DFT results

We ran r²SCAN+rVV10 on NiPtS₂ (#98) (remark: doubtful: it includes the strain energy of another functional's geometry) and found that its energy relative to the composition-weighted average of PtS and NiS in their P42/mmc forms is 13.61 meV/atom.